r2SCAN gives Cd1 H9 K3 Mg2 [#164] an energy separation ΔE to the next valence band of 1.26 eV.
r2SCAN gives CsGeB3O7 [Pna21] an energy separation ΔE to the next valence band of 0.00 eV.
r2SCAN gives In2 O5 Si1 [#58] an energy separation ΔE to the next valence band of 0.00 eV.
r2SCAN+rVV10 gives Cl4 In2 Pb1 [#55] an energy separation ΔE to the next valence band of 0.20 eV.
r2SCAN+rVV10 gives Be1 Rb2 Se4 Ti1 [#70] an energy separation ΔE to the next valence band of 0.00 eV.
r2SCAN+rVV10 gives Br5 Cs1 K4 [#71] an energy separation ΔE to the next valence band of 0.00 eV.
r2SCAN+rVV10 predicts that Ca1 Se4 Y2 [#10] has an energy separation ΔE to the next valence band of 0.01 eV.
r2SCAN gives Ag1 Hf1 S4 Sc1 [#74] an energy separation ΔE to the next valence band of 0.03 eV.
r2SCAN+rVV10 predicts that C₇H₁₆N₆O₃ [#2] has an energy separation ΔE to the next valence band of 0.03 eV.
r2SCAN+rVV10 predicts that Bi2 Fr1 Na2 Rb3 [#156] has an energy separation ΔE to the next valence band of 0.00 eV.
r2SCAN gives BaMg2Si2O7 [C2/c] an energy separation ΔE to the next valence band of 0.00 eV.
r2SCAN+rVV10 gives ZnSnSbAs [R3m] an energy separation ΔE to the next valence band of 0.00 eV.
r2SCAN+rVV10 predicts that C₂₂H₁₅NOS [#2] has an energy separation ΔE to the next valence band of 0.07 eV.
r2SCAN gives Al1 F6 La1 [#166] an energy separation ΔE to the next valence band of 0.53 eV.
r2SCAN gives Na3 O12 Pa4 Rb1 [#204] an energy separation ΔE to the next valence band of 0.00 eV.
r2SCAN+rVV10 predicts that Mg1 Te2 Zn1 [#33] has an energy separation ΔE to the next valence band of 0.00 eV.
r2SCAN+rVV10 predicts that C₄H₄ClNOS [#14] has an energy separation ΔE to the next valence band of 0.00 eV.
r2SCAN+rVV10 predicts that C₁₂H₆N₂O₂S₂ [#14] has an energy separation ΔE to the next valence band of 0.00 eV.
r2SCAN predicts that N4 Na5 Re1 [#59] has an energy separation ΔE to the next valence band of 0.02 eV.
r2SCAN+rVV10 predicts that As4 Ba3 Ge1 [#62] has an energy separation ΔE to the next valence band of 0.00 eV.
r2SCAN+rVV10 predicts that rock-salt KI has an energy separation ΔE to the next valence band of 0.00 eV.
r2SCAN gives Bi1 O6 Ra2 Sc1 [#225] an energy separation ΔE to the next valence band of 0.00 eV.
r2SCAN predicts that Al1 Li5 S4 [#59] has an energy separation ΔE to the next valence band of 0.00 eV.
r2SCAN gives C4 Ge1 La1 N8 Rb1 [#82] an energy separation ΔE to the next valence band of 0.22 eV.